DFT results

Within r²SCAN+D4, MoS2 (I-42d) is found to have a bulk modulus B of 18 GPa. As measured, MoS2 (P63/mmc) has a bulk modulus of 53.4 GPa.
CsKCoH3 (P3m1, #156) was studied in r²SCAN, where its ρ_calc equals 2.46 g cm⁻³, its signed distance to the hull of all other phases (positive above) equals 103 meV atom⁻¹, its atomization energy per atom equals 2.36 eV/atom and its electronic density of states at the Fermi level N(EF) equals 0.20 per eV per atom.
Within r²SCAN+rVV10, Al3NTe3 (Cm) is found to have a volume per atom of 26 Å³ per atom.
Within HSE, Ac2Si3O9 (I23, #197) is found to have a calculated VBM–CBM gap of 3.1 eV.